DFT results

| crystal | symmetry | system | theory | remark | surface energy [J/m²] | experiment |
|---|---|---|---|---|---|---|
| RhZn2Ga | P21/m | (010) surface, 4.1 Å film | DFT (PBEsol) | - | 1.30 | - |
| RbCuTe$_3$ (rubidium copper telluride) | C2/c | (001) slab, 3.8 Å film | vdW-DF3-opt2 | doubtful: it includes the strain energy of another functional's geometry | 0.33 | - |
| Mg-Zr-Ni compound MgZrNi$_2$ | Fm$\bar{3}$m | (110) slab, 6.6 Å film | DFT (r2SCAN) | - | 1.61 | - |
| Sr-Mg-Au compound SrMg$_2$Au | Cmcm | (110) slab, 4.1 Å film | DFT (r2SCAN) | - | 0.70 | - |
| HfInSe$_2$ (hafnium indium selenide) | R3m | (11$\bar{2}$0) slab, 5.4 Å film | DFT (PBEsol) | - | 0.64 | - |
| TiNi3Al4 | I4/mmm | (100) surface, 9.7 Å film | SevenNet-0 (machine-learned potential) | - | 1.32 | - |
| (111)-oriented elemental selenium surface | Pm$\bar{3}$m | 12.9 Å film | PET-OMat-S (machine-learned potential) | - | 0.16 | Se (P3121): mean surface energy 0.291 J/m² (sessile drop) |
| Pb3CdS2Se2 | R-3m | (11-20) surface, 6.2 Å film | SCAN+rVV10 | doubtful: it includes the strain energy of another functional's geometry | 0.56 | - |
| Al3PAs2 | Imm2 | (010) surface, 17.9 Å film | MACE-MPA-0+D3(BJ) (machine-learned potential) | - | 0.88 | - |
| Hf3Cu | P4/mmm | (110) surface, 4.4 Å film | MS-PBEl | doubtful: it includes the strain energy of another functional's geometry | 1.71 | - |
| Pb5S3Te2 | R-3m | (010) surface, 8.7 Å film | DFT (r2SCAN) | - | 0.25 | - |
| Ru-Ir-Ni-Al compound RuIr$_2$NiAl$_4$ | P4mm | (110) slab, 8.4 Å film | SOGGA | doubtful: it includes the strain energy of another functional's geometry | 2.43 | - |